Calculated properties

Sc₃₅FeSb₁₈P₁₈ (P3m1) / r²SCAN / bulk modulus K 84 GPa
h-boron nitride (P6₃/mmc) / r2SCAN+rVV10 / bulk modulus K 145 GPa [observed: bulk modulus = 36.7 GPa (h-BN)]
CaCuBi (P63/mmc) / r²SCAN / bulk modulus K 51 GPa
UZr₄N₅ (I4/m) / r²SCAN / bulk modulus K 229 GPa
Pt3Sb2 (Ibam) / r2SCAN+rVV10 / bulk modulus K 158 GPa
Sc₃Cu₂Ag (P4/mmm) / r2SCAN+rVV10 / bulk modulus K 97 GPa
ThCo₂B₂ (I4/mmm) / r²SCAN / bulk modulus K 180 GPa
MgAl2O4 spinel (Fd-3m) / r²SCAN / bulk modulus K 201 GPa [observed: bulk modulus = 195 GPa (spinel, isothermal)]
Y₂NiIn₂Sn₄ (Cmmm) / r²SCAN / bulk modulus K 67 GPa
La₃O₃Se (C2/m) / r²SCAN / bulk modulus K 79 GPa
ScPt₈ (I4/mmm) / PBEsol / bulk modulus K 260 GPa
AgInTeSe (I2₁2₁2₁) / r2SCAN+rVV10 / bulk modulus K 48 GPa
Fe8Ni (I4/mmm) / r²SCAN / bulk modulus K 185 GPa
ScCd5 (Cmmm) / r²SCAN / bulk modulus K 65 GPa
MnPd₂Cd (I4/mmm) / r²SCAN / bulk modulus K 135 GPa
ordered Cd₀.₈Zn₀.₂Te (I-4) / r2SCAN+rVV10 / bulk modulus K 44 GPa
HfRuSi (Ima2) / r²SCAN / bulk modulus K 215 GPa
ScZr₃O (Pm-3m) / r2SCAN+rVV10 / bulk modulus K 122 GPa
Pd4CuIn (C2/m) / r²SCAN / bulk modulus K 160 GPa
AgZr₁₅O₃₂ (P1) / r²SCAN / bulk modulus K 170 GPa
Hf2Ti3N4 (P-3m1) / r²SCAN / bulk modulus K 242 GPa
Rb₁₆K₇CuRh₈Cl₄₈ (Cm) / PBEsol / bulk modulus K 9 GPa
C₄H₁₀N₂S (P2₁/c) / r2SCAN+rVV10 / bulk modulus K 9 GPa
Heusler Co₂FeGe (Fm-3m) / r²SCAN / bulk modulus K 212 GPa
Mn₅Os₃ (Cmmm) / r²SCAN / bulk modulus K 186 GPa
Pr₂(CN₂)₃ (C2/m) / r²SCAN / bulk modulus K 96 GPa
Pb₆GeO₈ (P6₃mc) / r²SCAN / bulk modulus K 30 GPa
Ba₃MgRu₂O₉ (P6₃/mmc) / r²SCAN / bulk modulus K 118 GPa
CeAgCd (P6₃/mmc) / r²SCAN / bulk modulus K 52 GPa
B2 PdBe (Pm-3m) / LDA / bulk modulus K 210 GPa
OsSn (P2₁3) / r²SCAN / bulk modulus K 188 GPa
Nb3Sb (Pm-3n) / PBEsol / bulk modulus K 187 GPa